compound  symmetry  system  method  remark  result
triclinic NbPtAg₃Pd  #1  -  HSE06  doubtful: it includes the strain energy of another functional's geometry  heat of formation -0.10 eV atom⁻¹
Ce2AsCl2I  P4mm  +1% uniaxial strain along [001]  LAK  -  magnetization M 0.33 Bohr magnetons per atom